Simulation summary

- orthorhombic Hf2MoPtSi2(110) surface [Pmc21], 10.1 Å film: SCAN+rVV10 (remark: doubtful: it includes the strain energy of another functional's geometry) surface energy 2.8 J/m2
- rhombohedral YAuO2(11-20) surface [R-3m], 12.4 Å film: DFT (PBEsol) electron affinity 2.0 eV
- cubic IrCo2Ga [F-43m]: vdW-DF net moment 0.8 μB/atom
- tetragonal Ta3Ni4(100) surface [I4/mmm], 4.7 Å film: DFT (PBEsol) calculated band gap 0.0 eV
- monoclinic RhNbSe2Te2 [Pm], atomically thin sheet, 2 layers: LDA+SOC (remark: doubtful) work function 5.2 eV
- monoclinic SrTiVO5 [C2/c], Ba(Sr) center, 1 in 4: DFT (PBEsol) density of states within about 0.4 eV of the Fermi level 0.404 states/eV per atom, spin polarisation near the Fermi level 54.72 %, net spin moment of the cell 3.941 μB, largest spin moment on one atom 0.584 μB
- tetragonal LaPd5Ag2 [I4/mmm]: MACE-MPA-0 (machine-learned potential) shear modulus (Hill average) 33.45 GPa, Young's modulus (Hill average) 90.40 GPa, elastic constant C11 138.4 GPa, elastic constant C12 74.82 GPa, elastic constant C13 90.18 GPa, elastic constant C33 125.1 GPa
- monoclinic Pd6ZnIn5 [C2/m]: DFT (r2SCAN) volume 17 Å³/atom
- Hf3NbN4 [R-3m], (11-20) surface, 4.7 Å film: PET-OMat-S (machine-learned potential) surface energy 2.3 J/m2
- monoclinic Zr2Ir3In2 [Cm]: DFT (PBEsol) density of states within about 0.4 eV of the Fermi level 0.541 states/eV per atom
- monoclinic Ba2CoSi2O7 [C2/c]: hybrid DFT (HSE06) lattice constant a 8.468 Å, lattice constant b 10.76 Å, lattice constant c 8.487 Å
- tetragonal Na5HCl4(100) surface [I4/mmm], 7.8 Å film: HISS (remark: doubtful: it includes the strain energy of another functional's geometry) surface energy 0.3 J/m2
- monoclinic In8PAs3Sb4 [Pm], neutral V(Sb) center (site 4 of 4), 32-atom cell: MS0 (remark: doubtful) net spin moment of the cell 0.407 μB, largest spin moment on one atom 0.044 μB
- trigonal AuAg8In3 [P3m1], Ni(Ag) center (site 7 of 8), 1 in 32: r2SCAN+rVV10 density of states within about 0.4 eV of the Fermi level 0.282 states/eV per atom
- rhombohedral CdHgZn5Te7 [R3m]: HISS calculated widest gap near the Fermi level 1.638 eV, calculated gap between filled and empty levels 1.638 eV
- TaNb2Si6 [C222]: PET-OMat-S (machine-learned potential) bulk modulus 175 GPa
- CaLa4Te5 [I4/mmm]: DFT (PBEsol) density of states within about 0.2 eV of the Fermi level 0.585 states/eV per atom, shear modulus (Hill average) 25.76 GPa, Young's modulus (Hill average) 67.20 GPa, elastic constant C11 94.26 GPa, elastic constant C12 67.23 GPa, elastic constant C13 12.89 GPa
- HfZrCu3 [Cmcm]: DFT (PBEsol) lowest optical phonon at the zone centre (negative if imaginary) 52.83 cm⁻¹
- tetragonal La4SbTe7 [P-4m2], neutral V(La) center (next to 9 Te), 24-atom cell, from the pure elements: hybrid DFT (HSE06) (remark: doubtful: it includes the strain energy of another functional's geometry) defect formation energy 6.5 eV
- hexagonal V2WMoS8 [P-6m2]: optPBE-vdW density of states within about 0.4 eV of the Fermi level 0.273 states/eV per atom, spin polarisation near the Fermi level -26.77 %, largest spin moment on one atom 0.760 μB
- In3Ga2As2Sb3 [R3m], (11-20) surface, 8.8 Å film: DFT (PBEsol) ionization energy 4.7 eV
- SrZn3 [C2/m], Al substituting for Zn (site 3 of 3), 1 in 27: GAM density of states within about 0.4 eV of the Fermi level 0.503 states/eV per atom
- tetragonal LaYBC2 [I4mm]: PET-OMat-S (machine-learned potential) bulk modulus 104 GPa
- monoclinic LaY2Ni4Zn2 [C2/m]: SevenNet-0 (machine-learned potential) lowest optical phonon at the zone centre (negative if imaginary) 46.06 cm⁻¹